Calculations on Ge on Zr's site next to La on Zr's site in monoclinic ZrO2 [P21/c] (in its lowest form at each charge) with r2SCAN (remark: not checked against measurements) yield a lowest principal value of the elastic dipole (positive if it expands the crystal) (charge -1, Fermi level at the valence band top) of 0.1 eV, a middle principal value of the elastic dipole (positive if it expands the crystal) (charge -1, Fermi level at the valence band top) of 9.7 eV and a highest principal value of the elastic dipole (positive if it expands the crystal) (charge -1, Fermi level at the valence band top) of 21.9 eV.

Calculations on a Sc-for-Hf substitution in zircon-type hafnium silicate (minimum-energy configuration at every charge state) with r2SCAN (remark: not checked against measurements) yield a lowest principal value of the elastic dipole (positive if it expands the crystal) (charge -1, Fermi level at the valence band top) of 1.7 eV, a middle principal value of the elastic dipole (positive if it expands the crystal) (charge -1, Fermi level at the valence band top) of 1.7 eV and a highest principal value of the elastic dipole (positive if it expands the crystal) (charge -1, Fermi level at the valence band top) of 3.2 eV.

Calculations on the Al–Li complex (Al$_{\mathrm{Ge}}$–Li$_{\mathrm{i}}$) in diamond-cubic germanium (minimum-energy configuration at every charge state) with DD-r2SCAN yield a lowest principal value of the elastic dipole (positive if it expands the crystal) (charge 0) of 3.7 eV, a middle principal value of the elastic dipole (positive if it expands the crystal) (charge 0) of 3.7 eV and a highest principal value of the elastic dipole (positive if it expands the crystal) (charge 0) of 5.2 eV.

With HSE06, we obtain for the Zr–Zr complex (Zr$_{\mathrm{Sc}}$–Zr$_{\mathrm{Sc}}$) in cubic scandium oxide (minimum-energy configuration at every charge state) (remark: not checked against measurements) a lowest principal value of the elastic dipole (positive if it expands the crystal) (charge 0) of 4.9 eV, a middle principal value of the elastic dipole (positive if it expands the crystal) (charge 0) of 6.3 eV and a highest principal value of the elastic dipole (positive if it expands the crystal) (charge 0) of 8.8 eV.

Calculations on a Pt-for-Ge substitution in tetragonal germanium dioxide (minimum-energy configuration at every charge state) with DD-r2SCAN (remark: the supercell may bias an open shell's anisotropy; not checked against measurements) yield a lowest principal value of the elastic dipole (positive if it expands the crystal) (charge +1, Fermi level at the valence band top) of 5.0 eV, a middle principal value of the elastic dipole (positive if it expands the crystal) (charge +1, Fermi level at the valence band top) of 6.8 eV and a highest principal value of the elastic dipole (positive if it expands the crystal) (charge +1, Fermi level at the valence band top) of 14.8 eV.

With HSE06, we obtain for S on C's site next to Ti on Si's site in 4H-SiC [P63mc] (in its lowest form at each charge) (remark: not checked against measurements) a lowest principal value of the elastic dipole (positive if it expands the crystal) (charge 0) of 14.5 eV, a middle principal value of the elastic dipole (positive if it expands the crystal) (charge 0) of 26.3 eV and a highest principal value of the elastic dipole (positive if it expands the crystal) (charge 0) of 26.3 eV.

Calculations on Cl on O's site next to a vacancy of Al in α-Al2O3 [R-3c] (in its lowest form at each charge) with HSE06 (remark: the supercell may bias an open shell's anisotropy; not checked against measurements) yield a lowest principal value of the elastic dipole (positive if it expands the crystal) (charge -1, Fermi level at the valence band top) of 11.0 eV, a middle principal value of the elastic dipole (positive if it expands the crystal) (charge -1, Fermi level at the valence band top) of 14.4 eV and a highest principal value of the elastic dipole (positive if it expands the crystal) (charge -1, Fermi level at the valence band top) of 22.6 eV.

With r2SCAN, we obtain for a Cd-for-Ga substitution in monoclinic gallium oxide (minimum-energy configuration at every charge state) (remark: not checked against measurements) a lowest principal value of the elastic dipole (positive if it expands the crystal) (charge -1, Fermi level at the valence band top) of 11.6 eV, a middle principal value of the elastic dipole (positive if it expands the crystal) (charge -1, Fermi level at the valence band top) of 12.6 eV and a highest principal value of the elastic dipole (positive if it expands the crystal) (charge -1, Fermi level at the valence band top) of 15.3 eV.